Q: What does rev-vdW-DF2 give for the reaction Pt(acac)2(g) + Si2H6(g) → Pt(s) + 2 SiH3OC(CH3)(CHC(CH3)(O))(g) (acac: acetylacetonate) (remark: this method missed its lab check, putting depositions too far uphill)?
A: The electronic contribution to the reaction energy is -2.07 eV, the ΔG at 200 °C with each gas at 1 bar is -2.13 eV, the ΔG at 300 °C with each gas at 1 bar is -2.15 eV and the ΔG at 400 °C with each gas at 1 bar is -2.17 eV.